Calculated properties

r²SCAN predicts that In5Ga2PSb6 (R3m) (+1% biaxial strain in the (0001) plane) has an out-of-plane strain ε⊥ for the (0001) orientation of -0.529 %.
HSE06 predicts that rhombohedral double perovskite Ba2BiSbO6 (biaxially strained by -1% in the (0001) plane) has an out-of-plane strain ε⊥ for the (0001) orientation of 1.016 %.
HSE06 gives Sr2SiGeH12 (R-3m) (biaxially strained by -1.2% in the (0001) plane) an out-of-plane strain ε⊥ for the (0001) orientation of 0.207 %.
r²SCAN gives HgZn4S2Te3 (R3m) (biaxially strained by +1% in the (0001) plane) an out-of-plane strain ε⊥ for the (0001) orientation of -0.637 %.
r²SCAN predicts that Mg6Rh2Pt (P-3m1) (biaxially strained by +2% in the (0001) plane) has an out-of-plane strain ε⊥ for the (0001) orientation of -1.048 %.
r²SCAN gives Fe5Co2Ni (R3m) (biaxially strained by +2.4% in the (0001) plane) an out-of-plane strain ε⊥ for the (0001) orientation of -1.168 %.
r²SCAN gives Y2Zr2Rh3 (R-3m) (biaxially strained by +1% in the (0001) plane) an out-of-plane strain ε⊥ for the (0001) orientation of -1.476 %.
HSE06 predicts that Cd3Zn5S6Te2 (P3m1) (biaxially strained by +1.6% in the (0001) plane) has an out-of-plane strain ε⊥ for the (0001) orientation of -1.075 %.
r2SCAN+rVV10 predicts that InSbS2 (R3m) (biaxially strained by +0.75% in the (0001) plane) has an out-of-plane strain ε⊥ for the (0001) orientation of -0.804 %.
HSE06+D3 gives WSSe (P3m1) (+1.5% biaxial strain in the (0001) plane) an out-of-plane strain ε⊥ for the (0001) orientation of -0.750 %.
r²SCAN gives SbInF6 (R-3) (-0.75% biaxial strain in the (0001) plane) an out-of-plane strain ε⊥ for the (0001) orientation of 0.551 %.
HSE06 predicts that CSi5 (R32) (biaxially strained by -1% in the (0001) plane) has an out-of-plane strain ε⊥ for the (0001) orientation of 0.219 %.
HSE06+D3 predicts that Ga6Al2Se5S3 (P3m1) (-1.5% biaxial strain in the (0001) plane) has an out-of-plane strain ε⊥ for the (0001) orientation of 0.922 %.
r²SCAN predicts that lead metaantimonate (P-31m) (biaxially strained by -1.5% in the (0001) plane) has an out-of-plane strain ε⊥ for the (0001) orientation of 1.772 %.
PBEsol predicts that TlCrF6 (R-3) (biaxially strained by +1.5% in the (0001) plane) has an out-of-plane strain ε⊥ for the (0001) orientation of -1.187 %.
PBEsol gives Fe3Sn2 (R-3m) (+1.5% biaxial strain in the (0001) plane) an out-of-plane strain ε⊥ for the (0001) orientation of -0.872 %.
r²SCAN gives In6AlP5Sb2 (R3m) (biaxially strained by -2.4% in the (0001) plane) an out-of-plane strain ε⊥ for the (0001) orientation of 1.382 %.
HSE06+D3 predicts that SnPt4S3Se7 (P3m1) (biaxially strained by -0.75% in the (0001) plane) has an out-of-plane strain ε⊥ for the (0001) orientation of 1.557 %.
HSE06 gives RaPtCl6 (R-3m) (biaxially strained by +0.75% in the (0001) plane) an out-of-plane strain ε⊥ for the (0001) orientation of -0.352 %.
r²SCAN predicts that In6GaAlN8 (P3m1) (biaxially strained by +1.2% in the (0001) plane) has an out-of-plane strain ε⊥ for the (0001) orientation of -0.847 %.
r²SCAN gives AlGa3O6 (R3) (+1% biaxial strain in the (0001) plane) an out-of-plane strain ε⊥ for the (0001) orientation of -0.654 %.
HSE06+D3 gives lutetium sulfide (R-3m) (biaxially strained by -1% in the (0001) plane) an out-of-plane strain ε⊥ for the (0001) orientation of 0.452 %.
r²SCAN gives Hf3Zr2VN6 (P3m1) (biaxially strained by -1% in the (0001) plane) an out-of-plane strain ε⊥ for the (0001) orientation of 0.504 %.
r²SCAN gives CaYZn2Ga2 (P-3m1) (+1% biaxial strain in the (0001) plane) an out-of-plane strain ε⊥ for the (0001) orientation of -0.799 %.
r2SCAN+D3(BJ) predicts that ZrSnS2Se2 (P3m1) (biaxially strained by -1.2% in the (0001) plane) has an out-of-plane strain ε⊥ for the (0001) orientation of 0.690 %.
r2SCAN+rVV10 predicts that ZrNb3Se8 (R-3m) (biaxially strained by -2.4% in the (0001) plane) has an out-of-plane strain ε⊥ for the (0001) orientation of 1.118 %.
r2SCAN+rVV10 gives ordered ZrSe1.2Te0.8 (P-3m1) (biaxially strained by -0.5% in the (0001) plane) an out-of-plane strain ε⊥ for the (0001) orientation of 0.287 %.
r²SCAN gives Zr6IrSb2 (P-62m) (biaxially strained by +2.4% in the (0001) plane) an out-of-plane strain ε⊥ for the (0001) orientation of -1.853 %.
r²SCAN predicts that hcp Ru (P63/mmc) (+1.6% biaxial strain in the (0001) plane) has an out-of-plane strain ε⊥ for the (0001) orientation of -0.930 %.
r²SCAN gives In4AlN4Sb (R3m) (biaxially strained by +2% in the (0001) plane) an out-of-plane strain ε⊥ for the (0001) orientation of -1.713 %.
r2SCAN+D3(BJ) predicts that NbP6O12 (R-3) (-1.2% biaxial strain in the (0001) plane) has an out-of-plane strain ε⊥ for the (0001) orientation of 0.105 %.
r2SCAN+D3(BJ) predicts that Ge3S4Te2 (P3m1) (-0.5% biaxial strain in the (0001) plane) has an out-of-plane strain ε⊥ for the (0001) orientation of 0.273 %.